Calculated properties

Within r²SCAN+SOC, trigonal HfZr₅C₃N₃ (P3m1, trigonal) (at the lattice parameters of HfNb₅C₃N₃) is found to have a theoretical energy band gap of 0.00 eV.

hexagonal Mo₂BSi (P6₃/mmc, hexagonal) was studied in SG4, where its theoretical energy band gap equals 0.00 eV.

Within r²SCAN, monoclinic ordered TaGe₀.₇₅Sn₀.₂₅ (Pm, monoclinic) is found to have a theoretical energy band gap of 0.00 eV.

CoSi2 (P4/mmm) was studied in PBEsol+DMFT, where its theoretical energy band gap equals 0.00 eV.

monoclinic ordered Ga₀.₆Al₀.₄As₀.₆P₀.₄ (Cm, monoclinic) (under +2.25% shear between [001] and [010]) was studied in r²SCAN, where its theoretical energy band gap equals 1.64 eV.

tetragonal SrZn₃Al₄ (P4/mmm, tetragonal) was studied in HSE06, where its theoretical energy band gap equals 0.00 eV.

Within HSE06, Ag4ZrTe3S (Cm) (on the lattice of Ag4TiTe3S) is found to have a theoretical energy band gap of 2.14 eV.

Within HISS+SOC, triclinic ordered AgZnInTe₀.₅Se₂.₅ (P1, triclinic) is found to have a theoretical energy band gap of 1.31 eV.